gaseous BaS⁺ (doublet, cation of: barium monosulfide) was studied in ωB97X-D3(BJ), where its internuclear separation R(Ba–S) equals 2.655 angstrom.